tetragonal W₃Ta (space group P4/mmm) | r²SCAN | small-sphere absorption in water over the 400–700 nm range 12 μm²/μm³ | small-sphere absorption in water over the 700–1350 nm range 4.4 μm²/μm³
CrO2 (space group Pnma) | r²SCAN+U | small-sphere absorption in water over the 400–700 nm range 11 μm²/μm³ | small-sphere absorption in water over the 700–1350 nm range 15 μm²/μm³
TiIr (space group Amm2) | r²SCAN | small-sphere absorption in water over the 400–700 nm range 8.9 μm²/μm³ | small-sphere absorption in water over the 700–1350 nm range 3.9 μm²/μm³
monoclinic SnAg₃Y₂S₆ (space group C2/m) | r²SCAN | small-sphere absorption in water over the 400–700 nm range 6.8 μm²/μm³ | small-sphere absorption in water over the 700–1350 nm range 3.2 μm²/μm³
trigonal SnV₈Ta₃ (space group P3m1) | r²SCAN | small-sphere absorption in water over the 400–700 nm range 10 μm²/μm³ | small-sphere absorption in water over the 700–1350 nm range 3.8 μm²/μm³
Au8ZnSn2 (space group C2/m) | r²SCAN | small-sphere absorption in water over the 400–700 nm range 19 μm²/μm³ | small-sphere absorption in water over the 700–1350 nm range 2.5 μm²/μm³
SrPdCu2Ga4 (space group R-3m) | r²SCAN | small-sphere absorption in water over the 400–700 nm range 21 μm²/μm³ | small-sphere absorption in water over the 700–1350 nm range 4.0 μm²/μm³
tetragonal Al₂GaTi (space group I4/mmm) | r²SCAN | small-sphere absorption in water over the 400–700 nm range 8.5 μm²/μm³ | small-sphere absorption in water over the 700–1350 nm range 4.7 μm²/μm³
cubic AlRhV₆ (space group Pm-3) | r²SCAN | small-sphere absorption in water over the 400–700 nm range 11 μm²/μm³ | small-sphere absorption in water over the 700–1350 nm range 2.7 μm²/μm³
tetragonal GaMnGe (space group P4/nmm) | r²SCAN | small-sphere absorption in water over the 400–700 nm range 12 μm²/μm³ | small-sphere absorption in water over the 700–1350 nm range 4.6 μm²/μm³
rhombohedral Be₁₇Zr₂ (space group R-3m) | r²SCAN | small-sphere absorption in water over the 400–700 nm range 14 μm²/μm³ | small-sphere absorption in water over the 700–1350 nm range 5.7 μm²/μm³
tetragonal Au₄MgY₅ (space group P4/mmm) | r²SCAN | small-sphere absorption in water over the 400–700 nm range 29 μm²/μm³ | small-sphere absorption in water over the 700–1350 nm range 7.5 μm²/μm³
orthorhombic CuRu₂Y₆ (space group Immm) | r²SCAN | small-sphere absorption in water over the 400–700 nm range 16 μm²/μm³ | small-sphere absorption in water over the 700–1350 nm range 5.0 μm²/μm³
rhombohedral SnAsTe₃ (space group R3m) | r²SCAN+rVV10 | small-sphere absorption in water over the 400–700 nm range 7.8 μm²/μm³ | small-sphere absorption in water over the 700–1350 nm range 3.0 μm²/μm³
AgZnSn (space group C2/m) | r²SCAN | small-sphere absorption in water over the 400–700 nm range 10 μm²/μm³ | small-sphere absorption in water over the 700–1350 nm range 2.7 μm²/μm³
tetragonal SnPdNiLaAs (space group P4/nmm) | r²SCAN | small-sphere absorption in water over the 400–700 nm range 20 μm²/μm³ | small-sphere absorption in water over the 700–1350 nm range 6.1 μm²/μm³
tetragonal Ti₆C₂N (space group P4₂/mnm) | r²SCAN | small-sphere absorption in water over the 400–700 nm range 14 μm²/μm³ | small-sphere absorption in water over the 700–1350 nm range 6.8 μm²/μm³
orthorhombic InCu₅Pd₆ (space group Cmmm) | r²SCAN | small-sphere absorption in water over the 400–700 nm range 20 μm²/μm³ | small-sphere absorption in water over the 700–1350 nm range 4.5 μm²/μm³
Ba2PdSi3 (space group Fmmm) | r²SCAN | small-sphere absorption in water over the 400–700 nm range 15 μm²/μm³ | small-sphere absorption in water over the 700–1350 nm range 8.8 μm²/μm³
hexagonal Ga₂Ni₄TiSc (space group P-6m2) | r²SCAN | small-sphere absorption in water over the 400–700 nm range 14 μm²/μm³ | small-sphere absorption in water over the 700–1350 nm range 5.8 μm²/μm³
tetragonal Co₅B₂P (space group I4/mcm) | r²SCAN | small-sphere absorption in water over the 400–700 nm range 16 μm²/μm³ | small-sphere absorption in water over the 700–1350 nm range 4.7 μm²/μm³
orthorhombic ZnHf (space group Cmcm) | r²SCAN | small-sphere absorption in water over the 400–700 nm range 21 μm²/μm³ | small-sphere absorption in water over the 700–1350 nm range 7.2 μm²/μm³
orthorhombic Ga₈Pd₃Sr₃ (space group Immm) | r²SCAN | small-sphere absorption in water over the 400–700 nm range 15 μm²/μm³ | small-sphere absorption in water over the 700–1350 nm range 4.6 μm²/μm³
tetragonal Rh₄Sc₅La (space group P4/mmm) | r²SCAN | small-sphere absorption in water over the 400–700 nm range 24 μm²/μm³ | small-sphere absorption in water over the 700–1350 nm range 5.6 μm²/μm³